Calculations on gaseous MoOF4 (10 Pa in 100 Pa of N2) with unimolecular rate theory on ωB97M-V//PBE0-D3(BJ) (remark: this method missed its lab check on main-group rates) yield a lg(k_upper / s⁻¹) at 100 °C, one-step unimolecular decomposition, sum over channels of -39.3, a lg(k_upper / s⁻¹) at 200 °C, one-step unimolecular decomposition, sum over channels of -27.2, a lg(k_upper / s⁻¹) at 300 °C, one-step unimolecular decomposition, sum over channels of -19.4 and a lg(k_upper / s⁻¹) at 400 °C, one-step unimolecular decomposition, sum over channels of -14.2.

Calculations on the reaction Si-O + HF → Si-F + H-O of one molecule with one Si-O bond in BPSG dielectric containing three boron and two phosphorus atoms per 14 silicon atoms (represented by Si28B6P4O75) (attack at Si 4-fold coordinated by O, leaving O linked to 1 B and 1 Si with a 130° bond angle, one 1.61 Å bond chosen for low product energy) with transition-state theory on r2SCAN+rVV10 (remark: not checked against measurements; the glass is a bond-switching model; no tunnelling or back reaction) yield a log10 prefactor (s⁻¹, incl. ZPE term, 900 °C) of 12.7.

Calculations on a free-standing 0.72 nm thick (100) film of NiSi2 (space group Fm-3m) (5 atomic layers, both faces Si-terminated, 300 K, current along [001]) with RPBE on rescaled r2SCAN geometries (remark: not checked against measurements) yield a Sharvin conductance per unit width of 9.74 G₀/nm, a conductance per unit cross-section in the ballistic limit of 1.03 ×10¹⁵ S/m², a ratio of ballistic conductance per cross-sectional area to that of the bulk of 1.82 and a (σ/τ)/(σ/τ)_bulk at equal constant τ of 1.99.

With PBEsol, we obtain for the (212) twin boundary of monoclinic HfO2 (remark: not checked against measurements) a work of separation into two free surfaces of 1.57 J/m^2.

With ωB97M(2)//PBE0-D3(BJ), we obtain for the gas-phase reaction Pb(NEt2)2 → PbH(NEt2) + EtN=CHMe (remark: not checked against measurements) an enthalpy of activation at 298 K (one step) of 114.9 kJ mol⁻¹.

With r2SCAN+rVV10, we obtain for V_O near the a-HfO2/a-InGaZnO4 interface (2.0 Å into the amorphous InGaZnO4 from interface 2, total charge 0, reaction: the O vacancy + H2 → 2 H on its cations) (remark: one path at one site in one model; not checked against measurements) an activation barrier in the forward direction of 0.79 eV, an E_a,rev of 1.08 eV and an energy change of the reaction (products minus reactants) of -0.29 eV.

Calculations on the reaction ZnCl* → Zn* + Cl* on Ni(111) with r2SCAN+rVV10//rev-vdW-DF2 (remark: the same calculation in rev-vdW-DF2 missed its lab check) yield a transition-state energy relative to the adsorbed reactant of 0.14 eV.

With PBEsol + defect scattering theory, we obtain for Ag on the Al site (Ag_Al) in cubic AlRu (space group Pm-3m) (remark: not checked against measurements) a residual resistivity per atomic percent in the dilute limit of 6.89 μΩ cm per at.%.

Calculations on As on O's site in wurtzite ZnO (space group P63mc) (charge +1, spin 1, about C1 symmetry) with DD-PBE0 on HSE06 geometries yield a N↑ − N↓ summed over all As atoms of 1.10 electrons, a N↑ − N↓ summed over all O atoms of 0.55 electrons and a N↑ − N↓ summed over all Zn atoms of 0.35 electrons.

Calculations on Mo self-diffusion along the coincidence interface of Mo(110) with Ti-terminated TiN(111) (domain-matched at 14:13 surface unit cells, 0.8° twist, TiN carrying strains of 0.2% and -2.7%) with PBEsol (remark: the same calculation in r2SCAN missed its lab check; an idealized interface) yield an Arrhenius activation energy for diffusion along [-111], including any point-defect formation term of 3.78 eV, an Arrhenius activation energy for diffusion along [1-12], including any point-defect formation term of 3.78 eV and a minimum activation energy over directions, referenced to bulk diffusion of -0.44 eV.

Calculations on hydrogen-modified NiSi(010) (initially bare, 21.3 adsorbed H/nm², Pnma indexing with b as the smallest lattice constant) (1.13 nm² supercell) with RPBE//r2SCAN+rVV10 (remark: a rebuilt layer, which a real surface needn't reach; the starting surface has a lower form) yield a work function of 4.50 eV and a ΔΦ relative to the unmodified surface of -0.05 eV.

Calculations on C on Si's site next to F on C's site in 4H-SiC (space group P63mc) (4H polytype, charge +3, on the Si site with 4 C at 1.88 to 1.89 Å and the C site with 4 Si at 1.88 to 1.90 Å, atom: C with 3 C at 1.52 to 1.53 Å, part of the defect) with PBEsol ΔSCF on r2SCAN geometries (remark: such values missed their lab check; less sure, as charge may have moved towards the hole) yield a C 1s BE shift referenced to the mean over C sites in the pristine host of 3.98 eV.